First-principles data

We ran DD-PBE0 on HSE06 geometries on an interstitial rhodium atom in beta-Si3N4 (P63/m) (charge -2, spin 1/2, about C3h symmetry, nucleus: N with 3 Si at 1.71 to 1.77 Å, 2.96 Å from the atom with the most spin, mean of 6 alike) (remark: this charge is never the stable one) and found that its isotropic ¹⁴N hfcc is 11.9 MHz, its nitrogen-14 anisotropic hyperfine parameter (A∥ − a)/2 is 1.52 MHz, its e²Qq/h (¹⁴N) is -2.23 MHz and its ∫(ρ↑ − ρ↓) dV over the atom's Voronoi cell is 0.039 electrons.